First-principles data

Compound  Case  Functional  Remark  Energy of mixing from SnO and CuO as such sheets [meV/atom]
CuSnO₂  freestanding sheet  PBE+D3  doubtful: it includes the strain energy of another functional's geometry  -6.311